First-principles data

At the r²SCAN+rVV10//rev-vdW-DF2 level, the reaction Hf(N(CH3)2)3(NH2)(Cp)* → Hf(N(CH3)2)2(NH2)(Cp)* + N(CH3)2* on Hf/N-terminated HfN(100) (remark: the same calculation in rev-vdW-DF2 missed its lab check) shows an activation barrier relative to the adsorbed reactant of 0.54 eV. According to r²SCAN+rVV10, an interstitial W atom in cristobalite-like GeSe2 [I-42d] (remark: the spin is unsure; a lower state may be missing) has a m_loc(W), q = -3, PAW-sphere projection of 0.68 Bohr magnetons. At the RPBE//rev-vdW-DF2 level, AlH3(N(CH3)3) adsorbed on Al-terminated RuAl(100) precovered with 1.9 chd per nm² (1.61 nm² cell, chd: 1,3-cyclohexadiene) (remark: the same calculation in rev-vdW-DF2 missed its lab check on clean surfaces) shows an E_ads (negative if bound) of -1.16 eV. According to rev-vdW-DF2, CHC(O)CHC(O)O on Pt(111) (remark: this method missed its lab check) has a ΔEf (vs. CH4(g), H2O(g), H2(g)) of 6.43 eV. At the r2SCAN level, a free-standing 1.77 nm thick (111) film of CoSi [P213] (28 atomic layers, unlike faces with the top one Co-terminated and cut 0.71 Å above the next Si layer) (remark: magnetic here, unlike the bulk, perhaps spuriously) shows a relaxed interlayer spacing d_1,2 (layers numbered from the top) of 0.479 Å, a relaxed interlayer spacing d_2,3 (layers numbered from the top) of 0.732 Å and a relaxed interlayer spacing d_3,4 (layers numbered from the top) of 0.937 Å. At the r²SCAN with HSE06 band edges level, a Ga-for-Si substitution in ZrSiO4 [I41/amd] (remark: a further charge may be stable; this method missed its lab check) shows an upper limit of the stable charge-state range of 0.00 e and a lowest thermodynamically stable charge state of -1 e. According to r2SCAN, an O atom (bonded to 3 In; 3.98 Å from the defect) at interstitial H (charge +1; as a hydroxyl; nearest metals In at 2.6 Å, Ga at 2.7 Å, In at 2.7 Å, In at 3.3 Å and In at 3.4 Å) in amorphous mixed oxide of indium, gallium and zinc in the atomic proportions 10:1:1 (remark: such values missed their lab check; a learned potential made the glass; includes a lasting rearrangement of the glass) has a C_Q (e²qQ/h) of ¹⁷O of 4.47 MHz and an asymmetry parameter η of the electric field gradient tensor of 0.28. At the r2SCAN level, the complex formed by a vacant As site and a Be-for-Al substitution in zinc-blende AlAs (charge -1, Cs symmetry, local vibrational mode: the 2nd highest of 3) shows a fraction of the mode's kinetic energy localized on the defect's Be atom of 0.92, a KE(As)/KE(mode) for As at 2.22 Å from defect Be (higher ratio of 2 such atoms) of 0.03, a fractional contribution to the mode's kinetic energy from the smaller contributor of 2 arsenic atoms 2.22 Å from the defect's beryllium of 0.03 and an angle of the mode eigenvector to a ⟨110⟩ axis at the defect's beryllium atom of 2 deg. According to TASK on r²SCAN geometries, InGaZnO4 (R3m) with B on 11.1% of the Zn sites (1.4×10²¹ cm⁻³) (crystal with Ga and Zn in separate layers, periodic array of neutral dopants, at the undoped r2SCAN lattice, site symmetry m, no spin-orbit coupling) (remark: the same calculation in HSE06 missed its lab check; another form is close in energy, and other methods may prefer it) has a calculated dopant-induced band-gap change ΔEg between host-derived band edges of -0.031 eV. At the r²SCAN+rVV10 level, the etch step (*Ge)(*GeH)2GeBr + HBr(g) → (*GeH)2GeBr2 + *GeH (HBr breaking the Ge-Ge back bond) on hydrogen-terminated germanium (110) with one Ge-H bond per top-layer atom (A_cell = 1.36 nm²) (remark: not checked against measurements) shows a binding energy of the reactant to the surface (negative if bound) of -0.22 eV and an E_rxn (product minus isolated reactants) of -0.22 eV. At the PBEsol level, polar orthorhombic (Pca21) HfO2 with Sr on 3.12% of the cation sites and Nb on 6.25% of the cation sites (stress-free, one quasi-random Hf29Nb2SrO64 cell, single domain, axis 1 the long one and 3 along the polarization as counted from fluorite) (remark: not checked against measurements) shows a stiffness tensor element c11 of 369 GPa, a stiffness tensor element c22 of 383 GPa, a stiffness tensor element c33 of 370 GPa, a stiffness tensor element c23 of 128 GPa, a stiffness tensor element c13 of 113 GPa and a stiffness tensor element c12 of 146 GPa. At the r²SCAN+rVV10//rev-vdW-DF2 level, CH3O adsorbed on Ru(0001) precovered with 2.5 acac per nm² (1.59 nm² cell, acac: acetylacetonate) (remark: the same calculation in rev-vdW-DF2 missed its lab check on clean surfaces; the clean surface's cell may differ in width) shows an E_ads − E_ads(clean surface), positive if weaker of 0.19 eV. According to PBEsol, a lone palladium adatom at a close-packed Pd(100) step (remark: the same calculation in r2SCAN+rVV10 missed its lab check on metal adatoms) has an adsorption energy at the step foot, relative to the free atom (negative = bound) of -4.095 eV. According to harmonic transition-state theory on RPBE//rev-vdW-DF2, the reaction Zr(CH3NCH2)(N(CH3)2)2(Cp)* → Zr(N(CH3)2)2(Cp)* + CH3NCH2* on Al-terminated D023-ZrAl3(110) has a log10(kf/s⁻¹) at 200 °C of 3.2, a log10(kf/s⁻¹) at 300 °C of 4.8, a log10(kf/s⁻¹) at 400 °C of 5.8 and a log10(k_rev/s⁻¹) at 300 °C, per site at unit coverages of -0.1. At the HSE06 level, a Zn-for-Zr substitution in m-ZrO2 (charge -1, spin 1/2, about C1 symmetry, nucleus: Zr with 7 O at 2.06 to 2.28 Å, 2.13 Å from the atom with the most spin) (remark: this charge is never the stable one; the isotropic part is numerically unsure by about 3 MHz; the isotropic part lacks core polarization) shows a smallest-magnitude principal value of the ⁹¹Zr hyperfine tensor of 9.55 MHz, an A(⁹¹Zr) principal value (middle in magnitude) of 10.3 MHz and an A(⁹¹Zr) principal value (largest in magnitude) of 11.7 MHz. According to r²SCAN-D4//ωB97X-D3(BJ), the gas-phase dissociative electron attachment e⁻ + CoCp(CO)(OH2) → Co(CO)(OH2) + Cp⁻ (remark: not checked against measurements; a ground state's spin is unsure) has a 0 K thermochemical threshold energy of 1.25 eV. At the rev-vdW-DF2//r²SCAN+rVV10 level, a neutral Ga atom on Si's site in 4H-SiC(11-20) surface covered with H atoms (A_cell = 1.07 nm²) (remark: r2SCAN+rVV10 missed its lab check) shows a surface segregation energy from the fifth layer, negative if favourable of 0.14 eV, a segregation energy from the fifth atomic layer to the second atomic layer (negative if favourable) of 0.06 eV, an E_seg(5→3), negative when segregation is favoured of -0.01 eV, a segregation energy from the fifth atomic layer to the fourth atomic layer (negative if favourable) of 0.00 eV and a segregation energy from the fifth atomic layer to the top atomic layer, with that site's H gone to the gas as ½ H2 (negative if favourable) of -0.87 eV. According to rev-vdW-DF2, the reaction Al(N(CH3)2)3* → Al(N(CH3)2)2* + N(CH3)2* on Al/Sc-terminated Al3Sc(111) precovered with 2.0 Me-amd per nm² (2.03 nm² cell, Me-amd: N,N'-dimethylacetamidinate) (remark: this method missed its lab check on clean surfaces' barriers) has an activation barrier relative to the adsorbed reactant of 0.69 eV, a transition-state energy referenced to the vapour-phase reactant of -0.87 eV and a transition-state energy relative to that on the clean surface, both referenced to the gas phase of 0.67 eV. At the r²SCAN+rVV10 level, an N atom (bonded to 2 H and N) of intact adsorbed N2H4 on clean In0.5Ga0.5As(110) surface (θ = 0.69 nm⁻²) (remark: the alloy is an ordered stand-in) shows a bonded N–H distance of 1.02 Å, a N–N bond length of 1.46 Å and a height above the topmost non-hydrogen atom of the adsorbate-free surface of 1.9 Å. At the r²SCAN+rVV10 level, one Ar atom in a-GeO2 (at one cell's bottleneck, in a ring of 8 Ge and 8 O atoms, centred 2.09 Å from the nearest atom of the undisturbed glass, closest contact Ar to O 2.60 Å, at the transition state) (remark: a learned potential made the glass) shows a net Bader charge of the argon atom of 0.00 e, a maximum atomic displacement of the glass of 0.67 Å and a glass deformation energy E_def of 0.54 eV. According to r²SCAN+rVV10, a loss peak (mostly the Si-H stretch of SiH bonded to three Si) in the infrared difference spectrum (after less before, reacting groups only, field normal to the surface, 20 cm-1 line width) of the step GaCl3(g) → GaCl2* + Cl* (at two bonded surface atoms (bare Si and bare Si)) on H-terminated Si(110) (apart from the reaction site) (1.3 nm² per periodic cell) (remark: the product may have lower forms) has a harm. freq. of 2145 cm^-1. At the ωB97M-V//ωB97X-D3(BJ) level, gaseous BBr3(NHMe2) (name: tribromo(dimethylamine)boron) shows an energy of the optimised cation relative to the vertically ionised molecule of -0.51 eV. According to LDA + Kubo-Greenwood on PBEsol geometries, antisite disorder in FeSi2 [P4/mmm] (LRO parameter S = 0.74 (S = 1 ordered, S = 0 random), ferromagnetic starting moments, static lattice, direction-averaged, two-current model with spin channels in parallel) (remark: not checked against measurements; spin mixing could raise it; the true value may be far higher, owing to localization; the host has few or slow carriers, so it may be off severalfold; not fully relaxed) has a ρ0 of 330 micro-ohm cm. At the RPBE ΔSCF on r²SCAN+rVV10 geometries level, a surface Co atom (bonded to H and 9 Co, and to P of the adsorbate; 0.1 Å above the adsorbate-free surface's top heavy atom) beside intact adsorbed PH3 on bare Co(0001) (coverage 1.19 per nm²) (remark: its lab check passed, but had no case like this; at best metastable, as a reacted form is lower; about the mean of a spin-split line) shows a ΔBE(Co 2p3/2) vs. the substrate peak of 0.03 eV. According to HISS, defect complex of Ge_Ga and H near the interface of amorphous HfO2 on amorphous InGaZnO4 (2.9 Å into the a-InGaZnO4 from interface 1) (remark: one site in one model; not checked against measurements) has an energy gain on capture of a free H atom (positive if bound), Fermi level at the a-InGaZnO4 valence band maximum of 5.95 eV and a binding energy of H relative to a free H atom (positive if bound), Fermi level at midgap of amorphous InGaZnO4 of 4.17 eV. At the r²SCAN on HSE06 geometries level, F on O's site next to Hf on Al's site in θ-Al2O3 [C2/m] (charge -1, spin 1/2, on the O site with 3 Al at a mean 1.83 Å and the Al site with 6 O at a mean 1.93 Å, about C1 symmetry, nucleus: O with 3 Al at 1.79 to 2.03 Å and 1 Hf at 2.19 Å, 2.19 Å from the atom with the most spin) shows a ¹⁷O quadrupolar coupling constant CQ of 1.91 MHz and a ∫(ρ↑ − ρ↓) dV over the atom's Voronoi cell of 0.058 electrons. At the PBE0-D3(BJ)/SMD//B3LYP-D4 with 12 explicit outer waters level, the reaction [Zr(OH)4(H2O)2] + C6H5NO2 ⇌ [Zr(C6H4NO2)(OH)3(H2O)] + 2 H2O in aqueous solution (ligand, in any protonation state: picolinate) (remark: not checked against measurements, and ωB97M-V/SMD's mean absolute error on binding constants is 2.5 log units) shows a log Keq at 25 °C of 8.1. According to PBEsol on r²SCAN+rVV10 geometries, an orthorhombic (Pca2_1) Hf0.5Zr0.5O2(001) ferroelectric capacitor with W(110) electrodes at zero bias (10-cation-layer monodomain ordered-alloy film, abrupt interfaces, body-centered cubic tungsten strained to match, cubic fluorite as the polarization reference) (remark: not checked against measurements) has an out-of-plane electric field in the film (negative when opposite to the polarization) of 2.0 MV/cm. According to LDA on PBEsol geometries, randomly placed Re atoms on W sites in W [Im-3m] (6.0 per 100 lattice sites) has a Fermi-level DOS per atom of 0.58 states/(eV atom). According to transition-state theory on PBEsol with r²SCAN+rVV10's prefactor, Ag_1 on Mo(211) (remark: the same calculation in r2SCAN+rVV10 missed its lab check on barriers) has a single-path hopping rate in the second most favorable direction at 25 °C of 0.0012 s⁻¹, a single-path hopping rate in the second most favorable direction at 100 °C of 1.3 s⁻¹, a single-path hopping rate in the second most favorable direction at 250 °C of 3700 s⁻¹ and a single-path hopping rate in the second most favorable direction at 400 °C of 310000 s⁻¹. According to ωB97M-V/SMD//B3LYP-D4 with 12 explicit outer waters, [Ce(C2H4O2)(OH)(H2O)7]³⁺(aq) + C2H3O2⁻(aq) ⇌ [Ce(C2H3O2)2(H2O)6]²⁺(aq) + 2 H2O (ligand, in any protonation state: acetate) (remark: this method missed its lab check; the method's mean absolute error on like measurements is 2.5 log units) has a log10 K_assoc at T = 25 °C of 5.8 and a standard free energy of reaction (ΔG°_r, 25 °C) of -32.9 kJ/mol. According to r2SCAN, the 12 non-hydroxyl O atoms (those within 4 Å of the defect) at interstitial H (charge -1; as a hydroxyl; nearest metals Zn at 2.2 Å, In at 2.4 Å, In at 2.5 Å, In at 2.7 Å and In at 3.1 Å) in a-In-Zn-O (cation ratio In:Zn = 5:1) (remark: not checked against measurements; a learned potential made the glass; the structure isn't a minimum in HSE06; it may ionize in a larger cell; metals trap two of the electrons, and in HSE06 such forms are almost never as stable as charge +1; includes a lasting rearrangement of the glass; without the cell's charged background, about 0.2 eV higher per unit of positive charge) has an average initial-state O 1s BE shift vs. the same atoms in the defect-free cell of 0.00 eV.